Calculated properties

F solute atom in the Σ9 (221)/[1-10] symmetric tilt GB of face-centred cubic Ir (substituting for Ir 1.5 Å from the boundary plane, one solute atom per 0.89 nm²) was studied in r2SCAN (remark: this method missed its lab check), where its segregation energy from a substitutional site in bulk Ir (negative if bound) equals -0.96 eV.
Within r2SCAN, oxygen at the coincidence-lattice interface of iridium (111) with the titanium-terminated (111) face of TiN (one solute atom per 1.02 nm², matched at 16:13 surface cells, rotated by 13.9°, TiN strained by 0.8% and 0.8%) (remark: not checked against measurements; an idealized interface, with no sites tried inside the TiN) is found to have a segregation energy from a substitutional site in bulk Ir (negative if bound) (most stable site) of -3.21 eV.
Cl at the coincidence interface of Ir(111) with Ti(0001) (one solute atom per 1.02 nm², matched at 16:13 surface cells, rotated by 13.9°, Ti strained by 2.7% and 2.7%) was studied in r2SCAN (remark: not checked against measurements; an idealized interface, with no sites tried inside the Ti; the interface's composition is only metastable; a lower structure may exist; a lower, rearranged form isn't counted), where its segregation energy from a substitutional site in bulk Ir (negative if bound) (most stable site) equals -2.13 eV.
Within RPBE, interfacial Th in the Ir(111)/Si3N4(0001) coincidence interface (beta polymorph of Si3N4) (one solute atom per 1.60 nm², matched at 25:3 surface cells, rotated by 30°, Si3N4 strained by 3.2% and 3.2%) (remark: not checked against measurements; an idealized interface, with no sites tried inside the Si3N4) is found to have a segregation energy from a substitutional site in bulk Ir (negative if bound) (most stable site) of -5.03 eV.